Formula  Space group  System  lab value  Functional  Result
Sc₂Se₂S  Fddd, orthorhombic  temperature: 600, bands: hse06, carriers: electrons, doping: 19  -  strained cells' levels (r²SCAN, without spin-orbit coupling)  electrons' deformation potential 2.8 eV
SrPtO₃  Pm3̄m, cubic  -  -  r²SCAN  shear modulus 71 GPa; Young's modulus 187 GPa
CaGa₂O₄  Pna2₁, orthorhombic  (110) facet  -  r²SCAN  ionization potential 6.09 eV
skutterudite IrP₃  -  -  -  HSE06  calculated band gap 0.72 eV
ScTi₄N₅  C2/m, monoclinic  (312̄) facet  -  r²SCAN  work function 2.57 eV
TiSn2O4  P42/mbc  -  -  PBEsol  density 5.46 g/cm³; energy above competing phases 8 meV/atom
FeAl  P4/mmm, tetragonal  -  FeAl (B2, Pm-3m): formation enthalpy -50 kJ/mol  r²SCAN  formation energy -0.20 eV/atom
Tm₁₀In₃Sb₃  P6̄2m, hexagonal  -  -  r²SCAN+rVV10  width of the hyperbolic range of photon energy 0.00 eV; chroma C* 2; lightness L* 75; redness a* 1; yellowness b* 1; least plasma energy over polarisations 1.37 eV